With DFT (PBE), we obtain for WNb₃O₈ [#47] an energy of formation of -2.36 eV/atom. With DFT (PBEsol), we obtain for HfPtGe₂ (100) [#31] (thickness t = 3.8 Å) a surface energy of 1.39 J/m2.